| formula | symmetry | case | theory | remark | result |
|---|---|---|---|---|---|
| YSeF | C2/m | - | PBEsol | - | electron effective mass m* 0.65 mₑ |
| Hf₂ZrTaW₄Si₄ | Aem2 | 2 + 2 superlattice | HSE06 | - | formation enthalpy -0.41 eV per atom |
| ordered NiZr₀.₅Ti₀.₅ | C2/m | 2 + 2 superlattice | EAM (force field) | doubtful: it relaxed to a cell whose proportions differ from the given one's by over 8% | cell volume per atom 15.0 Å³ per atom |
| Mn₂Rh₂Co₂AlGa | P4̄m2 | 2 + 2 superlattice | r2SCAN | - | electronic density of states near the Fermi level (within about 0.4 eV) 0.670 states/eV per atom; spin polarisation near the Fermi level 6.32 %; largest on-site spin moment 3.496 μB; orbital moment of the most magnetic element 0.022 μB |
| Ti₂Fe₃As₂ | R3m | - | r2SCAN | - | directional harmonic mean hole mass ⟨1/m_h*⟩⁻¹ 0.675 mₑ |
| Ti2Fe2Ir2AlGa | P-4m2 | 1 + 1 superlattice | rMS-RPBEl | - | directional harmonic mean hole mass ⟨1/m_h*⟩⁻¹ 0.320 mₑ |
| FeCoC | P21212 | 2 + 2 superlattice | HSEsol | doubtful: the cell isn't fully relaxed | calculated electronic band gap 0.00 eV |
| CuInSeS | Pmm2 | 3 + 3 superlattice | PET-MAD-S 1.6 (machine-learned potential) | - | cell volume per atom 22.8 Å³ per atom |
| Cr₃Fe₃N₂ | P312 | 2 + 2 superlattice | PBEsol | - | cell volume per atom 9.8 Å³ per atom |
| MgZnSbN₃ | Cm | 1 + 1 superlattice | HSE06 | - | directional harmonic mean hole mass ⟨1/m_h*⟩⁻¹ 0.555 mₑ |
| ZnAsP | I2₁2₁2₁ | - | r2SCAN | - | cell volume per atom 19.9 Å³ per atom |
| ordered TiTa₀.₅Nb₀.₅ | P2₁/m | 2 + 2 superlattice | PBEsol | - | formation enthalpy 0.05 eV per atom |
| Fe₂CoNi₄W | P4/mmm | 1 + 1 superlattice | WC | - | electronic density of states near the Fermi level (within about 0.4 eV) 0.922 states/eV per atom; spin polarisation near the Fermi level -49.41 %; largest on-site spin moment 2.601 μB |
| CaPbCu4O6 | P21/m | 2 + 2 superlattice | PBEsol | - | bulk modulus B 68 GPa |
| CrWB₈ | Pmn2₁ | 2 + 2 superlattice | PET-OMat-S (machine-learned potential) | - | isotropic shear modulus μ (Hill approximation) 215.3 GPa; VRH Young's modulus 506.0 GPa; isotropic Poisson ratio (VRH) 0.175; polycrystalline longitudinal sound velocity 9.059 km s⁻¹; polycrystalline transverse sound velocity 5.687 km s⁻¹; Debye temperature Θ_D from the average sound velocity 930.6 K |
| Ca₂LiCdGa₆ | P4̄m2 | 2 + 2 superlattice | r2SCAN | - | formation enthalpy -0.43 eV per atom |